Computed values

Calculations on a Rb_Ba center (12-fold site) in Ba₈Sr₆Ir (R3̄, #148) (1 out of 16) with DFT (r2SCAN) yield a density of states within about 0.4 eV of the Fermi level of 1.208 states/eV per atom. With DFT (PBEsol), we obtain for Hf substituting for Ru in RuO2 (Pa-3) (1 in 8) a density of states within about 0.4 eV of the Fermi level of 0.581 states/eV per atom. Calculations on a Cu_Co center in CoNi (R3̄m, #166) (25% Cu doping) with DFT (PBEsol) yield a density of states within about 0.4 eV of the Fermi level of 1.188 states/eV per atom, a spin polarisation near the Fermi level of -57.78 %, a net spin moment of the cell of 7.042 μB and a largest spin moment on one atom of 1.652 μB. With DFT (r2SCAN), we obtain for Li substituting for Pd (site 3 of 7) in Pd13Cu3 (Amm2) (1 in 26) a density of states within about 0.4 eV of the Fermi level of 1.248 states/eV per atom. Calculations on Cr substituting for Ir in L10 VIr (P4/mmm) (1 in 16) with DFT (r2SCAN) yield a density of states within about 0.4 eV of the Fermi level of 0.912 states/eV per atom, a spin polarisation near the Fermi level of 9.07 %, a net spin moment of the cell of 4.512 μB and a largest spin moment on one atom of 2.950 μB. Calculations on CeCoSi₂ (Cmcm, #63) with hybrid DFT (HSE06) yield a density of states within about 0.4 eV of the Fermi level of 0.539 states/eV per atom. With r2SCAN+SOC, we obtain for a neutral V_W center (next to 2 Ti and 6 W) in Ti₃W₅ (C2/m, #12) (periodic cell with 24 atoms) a density of states within about 0.4 eV of the Fermi level of 0.976 states/eV per atom. With r2SCAN+rVV10, we obtain for a neutral V_K center in ordered Cs₀.₅K₀.₅InPb (P4mm, #99) (periodic cell with 24 atoms) (remark: doubtful) a density of states within about 0.4 eV of the Fermi level of 0.317 states/eV per atom. Calculations on a neutral Nb-on-Zr antisite in ZrNbB2 (Amm2) (28-atom cell) with HISS yield a density of states within about 0.4 eV of the Fermi level of 0.245 states/eV per atom. With DFT (LDA), we obtain for a Li_Ag center in α′-Ag₃In (Pm3̄m, #221) (1 out of 24) (remark: doubtful) a density of states within about 0.4 eV of the Fermi level of 0.323 states/eV per atom. Calculations on a neutral Hᵢ center in PtAu₃ (C2/m, #12) (periodic cell with 32 atoms) with DFT (r2SCAN) yield a density of states within about 0.4 eV of the Fermi level of 0.258 states/eV per atom. Calculations on a neutral Nb-on-W antisite in Nb2VWC3 (R3m) (28-atom cell) with DFT (PBEsol) yield a density of states within about 0.4 eV of the Fermi level of 0.395 states/eV per atom. With r2SCAN+rVV10, we obtain for a Li_Mg center in SrCa₃Mg (Pm3̄m, #221) (1 out of 6) a density of states within about 0.4 eV of the Fermi level of 0.998 states/eV per atom. With BEEF-vdW, we obtain for Co substituting for Zn in Hf4ZnN3 (P63/mmc) (1 in 6) a density of states within about 0.4 eV of the Fermi level of 0.381 states/eV per atom. With DFT (PBEsol), we obtain for Ni6CuAl5 (C2/m) a density of states within about 0.4 eV of the Fermi level of 0.522 states/eV per atom. With rev-vdW-DF2, we obtain for Mg₃ZrPt₂ (Pmc2₁, #26) a density of states within about 0.4 eV of the Fermi level of 0.502 states/eV per atom.